DFT results

Zr₃Ta₅C₈ [Cm], neutral Ta vacancy (V_Ta) (site 4 of 5), 48 atoms/cell; PBEsol; density of electronic states g(E) within roughly 0.4 eV on either side of the Fermi level 0.271 states/eV per atom
Ag₅Cu [Amm2], (010)-oriented surface, 5.6 Å thin film; HSE06; calculated E_gap 0.00 eV
Ti₂GaN [P6₃/mmc], Ti-site Mn (Mn_Ti), site fraction 1/16; r2SCAN; density of electronic states g(E) within roughly 0.4 eV on either side of the Fermi level 0.405 states/eV per atom; spin polarization near E_F -1.23 %; net spin magnetisation per cell 3.798 μB; highest spin magnetic moment among all atomic sites 3.503 μB
PtInF₆ [C2/m], sheet, 1-layer-thick film; r2SCAN+D3(BJ); average distance from each atom to its closest neighbor 2.000 Å; vertical height h between the lowest and highest atoms 2.581 Å; unit cell dimension a 6.458 Å; b 8.449 Å
GaAl₇As₄Sb₄ [R3m], neutral Ga on the Sb site (Ga_Sb) (site 1 of 4), relative to the pure elements, supercell of 48 atoms; SOGGA (remark: doubtful: it includes the strain energy of another functional's geometry); E_form 1.58 eV
SrTiPd6 [P4/mmm]; TM; density of electronic states g(E) within roughly 0.4 eV on either side of the Fermi level 0.619 states/eV per atom
CaZnTeO₅ [C2/c]; PBEsol (remark: without LO-TO splitting); maximum zone-center phonon frequency (no LO-TO splitting) 761 cm^-1
CoNi₅Al₉ [R3]; PBEsol; calculated E_gap 0.00 eV
WMo₂Se₆ [Cm]; r2SCAN+D3(BJ); mean layer spacing 6.502 Å
ZnGa₂SnN₄ [Pmm2], neutral N self-interstitial (Nᵢ), 32 atoms/cell; HISS; calculated highest occupied to lowest unoccupied eigenvalue gap 1.118 eV; net spin magnetisation per cell 1 μB; highest spin magnetic moment among all atomic sites 0.243 μB
Y2Zn5Si [P21/m], neutral O interstitial, 32-atom cell; N12; density of electronic states g(E) within roughly 0.4 eV on either side of the Fermi level 0.362 states/eV per atom
Nb2MoSi [P42/mmc]; vdW-DF3-opt2; density of electronic states g(E) within roughly 0.4 eV on either side of the Fermi level 0.687 states/eV per atom
Mg₂Pt₃Pd₈ [P-1]; PBEsol; formation enthalpy -0.31 eV atom⁻¹
HfGeO₄ [P2₁2₁2], neutral Hf vacancy (V_Hf), relative to the pure elements, supercell of 24 atoms; PBEsol; E_form 17.13 eV
Pt₃ZrTeSe₇ [P3m1], Se-site S (S_Se) (site 7 of 7), site fraction 1/21; PET-MAD-S 1.6 (machine-learned potential) (remark: doubtful: it includes the strain energy of another functional's geometry); substitution energy E_sub 0.02 eV
NpOSe [P4/nmm], (100)-oriented surface, 9.5 Å thin film; PBEsol+U (remark: doubtful: it includes the strain energy of another functional's geometry); surface energy per unit area 0.34 J m-2